r²SCAN+rVV10 gives tetragonal Th4Si3S in I4/mmm, tetragonal a spin polarization of the current (negative for minority spin) of 0.00 %, a root-mean-square band velocity at E_F of 5.34 10⁵ m/s, a smallest principal plasma frequency of 2.94 eV, a bulk resistivity times mean free path, ρ_0λ of 24.0 10⁻¹⁶ Ω m², a ρλ along the best axis of 21.6 10⁻¹⁶ Ω m² and a ρ_0λ along the worst transport axis of 30.7 10⁻¹⁶ Ω m².

r²SCAN predicts that Tm2SiO5 in P21/c has a largest eigenvalue of κ_lat (r2SCAN, phonon BTE, T = 300 K) of 4.49 W m⁻¹ K⁻¹.

r²SCAN predicts that Fe5Co6Al in P-3m1 has an enthalpy of formation of -0.3 eV/atom.

r²SCAN gives tetragonal MnSn2 in I4/mcm, tetragonal (remark: with spin-orbit coupling) an E_compound − E_competing phases of 52 meV/atom.

PBEsol predicts that rhombohedral Ga3Te(10-11) surface in R-3m, rhombohedral has an E_vac − E_F of 4.3 eV.

HSE06 predicts that monoclinic AgZnGaSe3 in Cm, monoclinic has a N_v*K* (electrons, HSE06) of 0.9, a HSE06 electron effective mass along the lightest direction of 0.11 m_e, a largest principal electron effective mass (HSE06) of 0.15 m_e, a min[E_CB2(k) − E_CB1(k)] for k near the CBM (HSE06) of 1.93 eV, an assured Fermi surface complexity factor for electrons from HSE06 of 0.9 and an assured DOS mass m_d* for electrons from HSE06 of 0.13 m_e.

r²SCAN gives cation-ordered wurtzite Zn3WN4 a shear modulus of 67 GPa and a tensile modulus of 176 GPa.

r²SCAN gives monoclinic Ca2BiF in P21/c, monoclinic (temperature: 900, carriers: electrons, doping: 19) an electron drift mobility along the second-best axis at T = 900 K from AMSET of 5 cm²/Vs, a POP share of the total electron scattering rate at 900 K (pure crystal) of 98 %, a Fröhlich scattering rate for electrons in the pristine material at 900 K of 467.6 per ps, a μ_e (n = 10¹⁹ cm⁻³, 900 K, AMSET) of 4 cm²/Vs, an electrical conductivity at an electron concentration of 10¹⁹ cm⁻³ and 900 K (AMSET) of 6 S/cm and an AMSET-calculated best-axis power factor (PF) at 900 K, maximized over electron concentration of 10.2 μW/(cm K²).

r²SCAN predicts that tetragonal Fe2MnAl in I4/mmm, tetragonal has a density of 6.35 g/cm3, an E_compound − E_competing phases of 85 meV/atom, a cohesive energy of 4.14 eV/atom and a total density of states (TDOS) at E_F of 0.73 per eV per atom.

PBEsol predicts that rhombohedral TiVC2 in R-3m, rhombohedral has a density of 5.51 g/cm3, an E_compound − E_competing phases of 20 meV/atom and a total density of states (TDOS) at E_F of 0.39 per eV per atom.

BSE on r²SCAN predicts that hexagonal Li8SiO6 in P63cm, hexagonal has an O K-edge linear dichroism of 0.66 Mb and an energy of the first O K-edge peak below the conduction band minimum (BSE) of 0.8 eV.

r²SCAN+rVV10 gives tetragonal Hf5Bi4 in I4/m, tetragonal a mean atomic volume of 26 Å³/atom.

r²SCANh gives xenotime-type DyAsO4 (remark: 4f levels left out) a computed min. direct gap of 5.91 eV and a computed fundamental gap including spin–orbit effects of 5.91 eV.

r²SCAN gives orthorhombic Sc2Pt4Al3(151) surface in Cmce, orthorhombic an E_vac − E_F of 4.3 eV.

r²SCAN predicts that hexagonal TlLuO3 in P63cm, hexagonal has an a-axis lattice thermal conductivity at room temperature (r2SCAN, phonon BTE) of 3.84 W m⁻¹ K⁻¹, a lattice contribution to the thermal conductivity along b at room temperature (Boltzmann transport, r2SCAN meta-GGA) of 3.84 W m⁻¹ K⁻¹, a κ_L,c(300 K) from DFT (r2SCAN) + phonon BTE of 5.86 W m⁻¹ K⁻¹, a mean free path above which phonons carry half of the heat at room temperature (Boltzmann transport, r²SCAN) of 65.3 nm, a mean κ_lat at room temperature with no phonon–isotope scattering (r2SCAN phonon BTE) of 4.56 W m⁻¹ K⁻¹ and a Γ_4ph/Γ_total of heat-carrying phonons at room temperature (r2SCAN, BTE) of 6.5 %.

r²SCAN+U gives cubic CuGa5O8 in F-43m, cubic a mean atomic volume of 10 Å³/atom.

r²SCAN, from the optical spectrum gives cubic Sc4GeSe3 in Pm-3m, cubic a ħω_p (Drude) of 4.22 eV.

r²SCAN gives tetragonal Pr2ZnSb4 in P-4m2, tetragonal a ρ(300 K) of 34 uOhm cm.

r²SCAN+rVV10 gives monoclinic Hg2SiF5 in P21/m, monoclinic an enthalpy of formation of -2.5 eV/atom.

r²SCAN+DMFT at 600 K with a fixed double counting gives full-Heusler Ru2CrGe (double counting: fixed, kelvin: 600, wavelength: 633) a PM-phase bandgap E_g in the DMFT calculation of optical spectra of 0.0 eV and a reflectance at a wavelength of 633 nm from dynamical mean-field theory of 62 %.

HSE06 predicts that orthorhombic HfMoN2 in Pnma, orthorhombic has a computed E_g of 0.0 eV.

rev-vdW-DF2 predicts that rhombohedral Th2IrBr2 in R-3m, rhombohedral has a total magnetic moment per atom of 0.0 μB per atom.

DD-r²SCANH with spin-orbit coupling gives trigonal K2AgRhBr6 in P-3m1, trigonal a difference between the lowest direct and fundamental band gaps (E_dir − E_g) in DD-r2SCANH of 0.10 eV.

r²SCAN predicts that hexagonal Ca2NiIrI in P-6m2, hexagonal has an enthalpy of formation of -0.8 eV/atom.

r²SCAN predicts that rhombohedral UHfNb2C4 in R3m, rhombohedral (remark: the magnetic order is undecided) has a largest local moment of 1.16 Bohr magnetons, a volume magnetization μ_0M of 0.17 T, a magnitude of the spin polarization at the Fermi level of 28 % and an energy of the lowest non-ferromagnetic order relative to the ferromagnetic state of 3 meV per magnetic atom.

HSE06 with independent particles gives NaBa3RuO6 in R-3c a constringence from HSE06 hybrid-functional bands of 9.8, an ion-clamped IPA dielectric constant computed on HSE06 bands of 4.38 and a HSE06 absorption coefficient at 193 nm of 56.60 per μm.

r²SCAN+rVV10 gives orthorhombic Ru2Zn3Sn2 in Pnma, orthorhombic a total magnetic moment per atom of 0.0 μB per atom.

HSE06 gives rhombohedral Ba2CuO2Cl in R-3m, rhombohedral a computed E_g of 4.0 eV.

r²SCAN gives La3Pd4Ge4 in Immm a density of 7.99 g/cm3, an E_compound − E_competing phases of -2 meV/atom, a cohesive energy of 4.94 eV/atom and a total density of states (TDOS) at E_F of 0.64 per eV per atom.

r²SCAN+rVV10 predicts that orthorhombic HgSnS in Cmme, orthorhombic has a median-to-maximum ratio of the plasma frequencies along the three principal axes of 0.75, an integrated solar absorptance A_sol of an optically flat surface of 52 %, a visible light transmission (VLT) at 200 nm film thickness of 0.00 %, a Q_LSP (−ε′/ε″) at 555 nm of 0.00, a spectral reflectance at 555 nm of 48 % and a reflectance contrast between polarisations at 555 nm of 17 points.

r²SCAN predicts that orthorhombic Sr3CaO4(010) surface in Imm2, orthorhombic has a surface energy σ of 0.6 J/m2.

r²SCAN predicts that tetragonal Hf5MnZn4 in P4/mmm, tetragonal has a shear modulus of 64 GPa and a tensile modulus of 165 GPa.